formula & symmetry & case & functional & remark & result \\
\hline
MgZnSn$_2$O$_6$ & Pm, no. 6 & +1% uniaxial strain along [010] & PBEsol & - & lattice parameter a 7.017 Å; lattice constant b 3.451 Å; length of lattice vector c 9.780 Å; crystal density 5.941 g/cm³; mean NN distance 2.035 Å; minimum first-shell coordination distance d$_{min}$ of O 2.008 Å \\
YRu$_3$Si$_2$ & P6/mmm, no. 191 & +3% biaxial strain in the (10-10) plane, other dimensions held & PBEsol & - & theoretical E$_g$ 0.00 eV \\
WTiSi$_2$ & Imm2, no. 44 & - & PET-OMat-S (machine-learned potential) & - & volume 14.8 Å^3/atom \\
Sb$_2$Se$_2$Te & - & 2D slab, +0.75% uniaxial strain in its plane, at right angles to a shortest lattice vector & PBE & - & theoretical E$_g$ 0.72 eV \\
GaAlBP$_3$ & Cm, no. 8 & - & rev-vdW-DF2 & - & heat of formation -0.13 eV/atom \\
Ga$_5$AlN$_6$ & P31m, no. 157 & +1% uniaxial strain along [11-20] & LDA & - & m$_e$* 0.19 m₀ \\
KNbO$_2$S & P4mm, no. 99 & +3% biaxial strain in the (001) plane & PBE & - & lattice parameter a 3.964 Å; length of lattice vector c 6.144 Å; crystal density 3.372 g/cm³; mean NN distance 2.230 Å; minimum first-shell coordination distance d$_{min}$ of K 2.832 Å; longest K–neighbour distance in the first coordination sphere 3.161 Å \\
Ga$_5$P$_3$As$_2$ & R3m, no. 160 & -1.5% biaxial strain in the (0001) plane & GFN1-xTB (tight binding) & - & strain energy 4.673 meV/atom; avg. in-plane stress (+ = tension) -2.228 GPa \\
NbBi & I4$_1$md, no. 109 & - & PW91 & - & heat of formation 0.27 eV/atom \\
Ge & - & 2D slab & revPBE+D3(BJ) & - & N(E) within ~0.2 eV of E$_F$ 0.177 states/eV per atom \\
NaGeNO & Pca2$_1$, no. 29 & +1.5% shear strain between [001] and [010] & PBE & doubtful & hole eff. mass (directional harmonic avg.) 3.073 m₀ \\
SnSi$_5$Ge$_6$ & C2, no. 5 & - & PBEsol & doubtful & m$_e$* 0.26 m₀ \\